First-principles data

The reaction O-H* + Ru(EtCp)2 → O-Ru(EtCp)* + EtCpH (Ru(EtCp)2 = bis(ethylcyclopentadienyl)ruthenium) at a full inhibitor layer of (3-aminopropyl)triethoxysilane (bound by APTES + H* → SiC7H18NO2* + C2H6O; 1.4 per nm²), less one molecule per cell, on amorphous SiO₂ with 4.1 OH/nm² (at a gas pressure of 10 Pa, in a 1.45 nm² simulation cell) was studied in transition-state theory on ωB97M-V//r2SCAN+rVV10 (remark: not checked against measurements; one patch of a glass that a learned potential made; the product can fall back, so it assumes a further step that takes 1 s; the slab has a lower form; with estimated vibrations), where its log10 of the net rate per site in s⁻¹ at 150 °C, for this reaction in the absence of competing ones equals -22.2, its log10 of the net rate per site in s⁻¹ at 250 °C, for this reaction in the absence of competing ones equals -18.1 and its log10 of the net rate per site in s⁻¹ at 350 °C, for this reaction in the absence of competing ones equals -15.7.